Li2HgGeS3Se [P1], P1 order with 50% unlike pairs / SevenNet-0 (machine-learned potential) / ΔE_f: -0.7 eV atom⁻¹
Mn3Pd7 [C2/m], spins ferromagnetic / DFT (r2SCAN) (remark: doubtful: it includes the strain energy of another functional's geometry) / ΔE_f: -0.4 eV atom⁻¹
AgAuIn4 [Ama2, orthorhombic] / MACE-MPA-0 (machine-learned potential) / ΔE_f: -0.1 eV atom⁻¹
SrNi3B [Imma, orthorhombic] / hybrid DFT (HSE06) / ΔE_f: -0.2 eV atom⁻¹